Simulation summary

SiH3NMe2 adsorbate on the bare Ru(10-10) surface (coverage 1.09 per nm², reacted: split into SiC2H6N (on Ru) and 3 × H (on Ru), 3 Si-H bonds opened) was studied in rev-vdW-DF2 (remark: the same calculation in r2SCAN+rVV10 missed its lab check), where its reactive adsorption energy from the gas (negative if exothermic) equals -4.31 eV.

Within rev-vdW-DF2//r²SCAN+rVV10, SiHMe3 adsorbed on fluorinated anatase TiO2(101), with 5.2 terminal F and 5.2 bridging F per nm² (coverage 0.86 per nm², reacted: split into SiC2H6 (on F) and CH4 (unbound), 1 Si-H and 1 Si-C bonds opened and 1 C-H bond formed) (remark: not checked against measurements; electrons probably enter the slab's conduction band, so it's sensitive to the cell and method; other products may be lower) is found to have a reactive adsorption energy from the gas (negative if exothermic) of -1.66 eV.